wurtzite-structure AlN containing 16.7 at.% beryllium and 16.7 at.% titanium relative to total cations, zero pressure, one Al32Be8Ti8N48 SQS, single-domain state
functional: DFT-r2SCAN
remark: the same calculation in r2SCAN+rVV10 missed its lab check
d33: 11.6 pm/V
d31: -3.8 pm/V
d15: -0.7 pm/V
clamped-film piezoelectric coefficient d33,f along c: 8.21 pm/V

wurtzite-structure AlN containing 12.5 at.% magnesium and 12.5 at.% germanium relative to total cations, zero pressure, one Al36Mg6Ge6N48 SQS, single-domain state
functional: r2SCAN+rVV10
remark: this method missed its lab check
d33: 5.3 pm/V
d31: -2.2 pm/V
d15: -3.0 pm/V
clamped-film piezoelectric coefficient d33,f along c: 4.04 pm/V

polar orthorhombic (Pca21) ZrO2 with 12.5% Ge on the cation sites, the dopants clustered on neighbouring sites, zero external stress, Zr28Ge4O64 periodic cell, one domain, index 1 for the long axis and 3 for the polar axis, pointing along P relative to fluorite
functional: DFT-HSE06
remark: not checked against measurements; uncertain, as one strain is very soft
d33: -3.5 pm/V
d31: -8.2 pm/V
d32: -0.9 pm/V
d15: -15.7 pm/V
d24: 6.2 pm/V

wurtzite-structure Al0.67Sc0.33N with 8.33% of its cation sites occupied by B, zero pressure, one Al28Sc16B4N48 SQS, single-domain state
functional: r2SCAN+rVV10
remark: this method missed its lab check
d33: 20.3 pm/V
d31: -7.3 pm/V
d15: -2.6 pm/V
clamped-film piezoelectric coefficient d33,f along c: 10.96 pm/V

wurtzite-structure Al0.67Sc0.33N with 12.5% of its cation sites occupied by Y, zero pressure, one Al26Sc16Y6N48 SQS, single-domain state
functional: r2SCAN+rVV10
remark: this method missed its lab check
d33: 33.1 pm/V
d31: -12.3 pm/V
d15: -2.5 pm/V
clamped-film piezoelectric coefficient d33,f along c: 15.47 pm/V

polar orthorhombic (Pca21) HfO2 with Al on 6.25% of the cation sites and Ta on 6.25% of the cation sites, stress-free, one quasi-random Hf28Al2Ta2O64 cell, single domain, axis 1 the long one and 3 along the polarization as counted from fluorite
functional: DFT (LDA)
remark: not checked against measurements
d33: -2.4 pm/V
d31: -3.3 pm/V
d32: -1.7 pm/V
d15: -3.1 pm/V
d24: 8.3 pm/V
clamped-film piezoelectric coefficient d33,f along c: -3.92 pm/V

polar orthorhombic (Pca21) Hf0.5Zr0.5O2 with Y on 18.8% of the cation sites and compensating vacancies on 4.69% of the O sites, stress-free, one quasi-random Hf13Zr13Y6O61 cell, single domain, axis 1 the long one and 3 along the polarization as counted from fluorite
functional: DFT-PBEsol
remark: not checked against measurements; the polar phase is strongly distorted; a more distorted form of the stress-free polar phase is lower; functionals disagree widely
d33: -1.5 pm/V
clamped-film piezoelectric coefficient d33,f along c: -1.71 pm/V

wurtzite-structure AlN containing 8.33 at.% magnesium and 8.33 at.% tin relative to total cations, zero pressure, one Al40Mg4Sn4N48 SQS, single-domain state
functional: DFT-r2SCAN
remark: the same calculation in r2SCAN+rVV10 missed its lab check
d33: 6.3 pm/V
d31: -2.6 pm/V
d15: -3.1 pm/V
clamped-film piezoelectric coefficient d33,f along c: 4.72 pm/V

wurtzite GaN with Ca on 4.17% of the cation sites and Nb on 2.08% of the cation sites, stress-free, one quasi-random Ga45Ca2NbN48 cell, single domain
functional: DFT-r2SCAN
remark: the same calculation in r2SCAN+rVV10 missed its lab check
d33: 3.2 pm/V
d31: -1.6 pm/V
d15: -3.1 pm/V
clamped-film piezoelectric coefficient d33,f along c: 2.28 pm/V

wurtzite-structure AlN containing 8.33 at.% strontium and 8.33 at.% hafnium relative to total cations, zero pressure, one Al40Sr4Hf4N48 SQS, single-domain state
functional: DFT (LDA)
remark: the same calculation in r2SCAN+rVV10 missed its lab check
d33: 8.9 pm/V
d31: -3.8 pm/V
d15: -4.6 pm/V
clamped-film piezoelectric coefficient d33,f along c: 5.82 pm/V

hexagonal wurtzite AlN with a cation-site Be fraction of 8.33% and an anion-site O fraction of 8.33%, zero pressure, one Al44Be4N44O4 SQS, single-domain state
functional: DFT-PBEsol
remark: the same calculation in r2SCAN+rVV10 missed its lab check
d33: 6.2 pm/V
d31: -2.1 pm/V
d15: -2.3 pm/V
clamped-film piezoelectric coefficient d33,f along c: 5.02 pm/V

wurtzite-structure GaN with 20.8% of its cation sites occupied by Sc, zero pressure, one Ga38Sc10N48 SQS, single-domain state
functional: r2SCAN+rVV10
remark: this method missed its lab check
d33: 6.9 pm/V
d31: -2.9 pm/V
d15: -3.6 pm/V
clamped-film piezoelectric coefficient d33,f along c: 4.51 pm/V

wurtzite-structure AlN containing 25 at.% calcium and 25 at.% hafnium relative to total cations, zero pressure, one Al24Ca12Hf12N48 SQS, single-domain state
functional: DFT-r2SCAN
remark: the same calculation in r2SCAN+rVV10 missed its lab check
d33: 30.4 pm/V
d31: -10.9 pm/V
d15: -3.5 pm/V
clamped-film piezoelectric coefficient d33,f along c: 15.23 pm/V

wurtzite-structure Ga0.75Sc0.25N with 4.17% of its cation sites occupied by La, zero pressure, one Ga34Sc12La2N48 SQS, single-domain state
functional: r2SCAN+rVV10
remark: this method missed its lab check
d33: 10.6 pm/V
d31: -4.3 pm/V
d15: -4.6 pm/V
clamped-film piezoelectric coefficient d33,f along c: 6.57 pm/V

wurtzite AlN with Mg on 12.5% of the cation sites and Hf on 12.5% of the cation sites, with the dopants confined to every second basal plane, stress-free, Al36Mg6Hf6N48 cell, single domain
functional: r2SCAN+rVV10
remark: this method missed its lab check
d33: 9.0 pm/V
d31: -3.6 pm/V
d15: -3.6 pm/V
clamped-film piezoelectric coefficient d33,f along c: 6.07 pm/V

wurtzite-structure Ga0.75Sc0.25N with 8.33% of its cation sites occupied by B, zero pressure, one Ga32Sc12B4N48 SQS, single-domain state
functional: DFT-r2SCAN
remark: the same calculation in r2SCAN+rVV10 missed its lab check
d33: 8.2 pm/V
d31: -3.3 pm/V
d15: -3.0 pm/V
clamped-film piezoelectric coefficient d33,f along c: 5.46 pm/V